Calculated properties

transition state of the gas-phase reaction Hf(CH3O)(MeCp)2(CH3) + cyclo[NHSiH2NHSiH2] → Hf(NHSiH2NHSiH2(cyclo[C(CH3)CHCHCHCH]))(CH3O)(MeCp)(CH3), singlet path; second reactant: a molecular model of a silazane ring of two Si; surface modeled: silicon nitride; ωB97X-D3(BJ) (remark: another of the model's groups binds in the highest saddle, which may lie too low); C-Si Mayer bond order (additional bond between the two reactants) 0.21; total Hirshfeld charge on the first reactant's atoms 0.07 e
the aqueous cleavage of the Si-N bond of Si(NH2)3-N(SiH3)2 (a cluster model of silicon nitride) by HCl, 3 further explicit waters, etchant at 1 mol/L, its parts already together, direct path with no adduct; ωB97M-V/SMD//B3LYP-D4 (remark: this method missed its lab check; another of the molecules may react from a side branch more easily; ωB97M-V's Si-N barriers are far below those from measured etch rates); Gibbs energy barrier at 25 °C (largest rise from the reactants or any minimum reached first) 82.4 kJ/mol; log10 of the Eyring rate per bond in s⁻¹ (25 °C, 1 mol/L of preassociated etchant) -1.6
pristine Ru(10-10), ordered monolayer of the carboxylic acid C9H18O2 (R-COOH → RCOO* + ½ H2, R = octyl); optB88-vdW on rev-vdW-DF2 geometries (remark: this kind of calculation missed its lab check); packing density with the lowest energy per molecule (out of 3.49 and 4.36) 4.36 molecules/nm²
a shorted capacitor of polar (Pca21) HfO2 (001) between W(110) electrodes, 8 cation planes thick, bcc W strained to fit the film, abrupt single-domain model, polarization counted from cubic fluorite, with 1 O added for each outermost cation at its top interface; LDA on r2SCAN+rVV10 geometries (remark: not checked against measurements; such voltages were far off in lab checks, mostly with the wrong sign); built-in voltage (top electron barrier minus bottom, at zero displacement field) -0.08 V
amorphous In-Ga-Zn oxide (In:Ga:Zn = 5:1:6), Zn atom (bonded to 5 O at 1.89 to 2.35 Å), defect-free, quenched sample 7; DFT-r2SCAN (remark: such values missed their lab check; a learned potential made the glass); quadrupole coupling C_Q of ⁶⁷Zn -29.6 MHz; field-gradient asymmetry η 0.58
amorphous In-Zn mixed oxide with a molar In-to-Zn ratio of 1:3, O atom (bonded to 4 Zn; 2.61 Å from the defect) at an O vacancy with one H 2.5 Å away (charge -1; as H on metal; the missing O was bonded to 1 In and 3 Zn; the metals nearest to the vacant site are Zn at 1.5 Å, Zn at 1.7 Å, In at 2.1 Å, Zn at 2.1 Å and Zn at 3.1 Å); LAK on r2SCAN geometries (remark: such values missed their lab check; a learned potential made the glass; it may ionize in a larger cell; metals trap two of the electrons, and in HSE06 such forms are almost never as stable as charge +1); quadrupole coupling C_Q of ¹⁷O 1.59 MHz
gas-phase ion-pair formation e⁻ + Sc(iPr)Cl2 → ScCl2⁻ + iPr⁺ + e⁻; CCSD(T)//ωB97X-D3(BJ) (remark: not checked against measurements; spin-contaminated); thermochemical threshold energy at 0 K 8.74 eV
vanadium (110) [Im-3m], slab thickness 16.9 Å, 1×1 surface unit cell, geometry optimized, interplanar distance at the cut 2.11 Å, uppermost V atom; DFT-r2SCAN (remark: r2SCAN probably overstates the clean faces' magnetism); outward displacement from the bulk site -0.12 Å; lateral displacement from the bulk site 0.00 Å; Bader charge -0.10 e; shortest V-V distance 2.49 Å; atomic magnetic moment 0.70 μB
Ta solute at the Σ9 (114)[1-10] STGB in fcc Rh, 0.82 solutes per nm² of boundary; DFT-PBEsol (remark: the same calculation in r2SCAN missed its lab check); segregation energy from its most stable site in bulk Rh (negative if bound) (most stable site) -0.48 eV
amorphous In-Zn mixed oxide with a molar In-to-Zn ratio of 5:1, O atom (bonded to 4 In; 2.99 Å from the defect) at an O vacancy (charge +2; the missing O was bonded to 3 In; nearest metals In at 2.2 Å, In at 2.4 Å, In at 2.7 Å, Zn at 2.9 Å and In at 3.4 Å); DFT-r2SCAN (remark: not checked against measurements; a learned potential made the glass; without the cell's charged background, about 0.2 eV higher per unit of positive charge; with the core hole its sign may differ); initial-state O 1s binding-energy shift (relative to its element's mean in the defect-free film) 0.26 eV; initial-state O 1s binding-energy shift (relative to the same atom without the defect) -0.03 eV
Al4Sb3As [P-43m], H-on-Sb substitution, chemically ordered alloy; DD-RSH-CAM (remark: spin-orbit coupling matters here, and is left out; a charge may not be stable); transition level above valence band (0/-2) 1.23 eV; transition level below conduction band (0/-2) 0.24 eV
one Re atom on free-standing monolayer 1T-SnS2 with one S vacancy in the upper face, where it lands from below; r2SCAN+rVV10 (remark: this method missed its lab check); height above the sheet's mid-plane -1.94 Å
rhombohedral lanthanum aluminate [R-3c], Fe-on-Al substitution, spin magnetic moments of 4 and 5 μB in charge states +1 and 0, respectively; DFT-r2SCAN (remark: the carrier changes its orbital on the way; such barriers missed their lab check, and real ones can be far lower); Marcus capture barrier (electron capture at charge +1) 1.43 eV; Marcus capture barrier (hole capture at charge 0) 0.00 eV
intermediate in the aqueous oxidation of the Si-Si bond of SiH(SiH3)F-SiH3 (a cluster model of silicon) by peracetic acid with HF, 3 further explicit waters, etchant at 1 mol/L, its parts already together, multistep oxidation; at this point: adduct; ωB97M-V/SMD//B3LYP-D4; Si-Si Wiberg bond order (bond to the leaving group) 0.96; intrinsic atomic orbital charge on the central Si 0.74 e; intrinsic atomic orbital charge on the leaving Si 0.34 e; Si-O Wiberg bond order (new bond) 0.34
amorphous In-Ga-Zn-O (In:Ga:Zn = 2:3:1), O atom (of a hydroxyl; neighbours Ga at 2.02 Å (which has 5 O), Ga at 2.06 Å (5 O), Zn at 2.06 Å (5 O); H at 0.985 Å; 0.98 Å from the defect) at interstitial H (charge +1; as a hydroxyl; nearest metals Ga at 2.6 Å, Zn at 2.6 Å, Ga at 2.6 Å, Ga at 2.9 Å and Ga at 3.3 Å); r2SCAN with a full core hole (remark: such values missed their lab check; a learned potential made the glass); shift of the onset of the O K-edge absorption (relative to the same atom without the defect) 1.61 eV; shift of the centroid of the O K-edge absorption (relative to the same atom without the defect) 0.90 eV
amorphous Ga-Zn mixed oxide with a molar Ga-to-Zn ratio of 5:1, O atom (bonded to 3 Ga; 2.72 Å from the defect) at an O vacancy holding two H (charge 0; as two H on metals; the missing O was bonded to 3 Ga; nearest metals Ga at 1.9 Å, Ga at 2.1 Å, Ga at 2.6 Å, Ga at 3.0 Å and Ga at 3.4 Å); DFT-r2SCAN (remark: such values missed their lab check; a learned potential made the glass); quadrupole coupling C_Q of ¹⁷O 6.43 MHz; field-gradient asymmetry η 0.07